Formula	Symmetry	Functional	Bulk elastic modulus [GPa]
Zr2SeS3	Imm2	r2SCAN+rVV10	46
RaBON	R3c	r2SCAN+D4	59
Mg3ScHf8Ti4N16	I4/mmm	r2SCAN	254
LaFe4Au3O12	Im-3	r2SCAN+U	202
cesium thallium aluminum fluoride (Cs2TlAlF6)	Fm-3m	r2SCAN+rVV10	48
ZnGaAlTiN4	Pc	r2SCAN	188
gallium titanium oxide (Ga2Ti3O8)	R-3m	r2SCAN	127
Cs2MgI2Br2	I4/mmm	r2SCAN	14
yttrium bismuth oxide (Y3Bi2O)	P4/nmm	r2SCAN	74
HfMo6S14I4Br2Cl6	C2/m	r2SCAN+D4	22
RbNi12Cu3Zn7Te2	P4/mmm	r2SCAN	86
BaSc8As4Se6	Cmcm	r2SCAN	75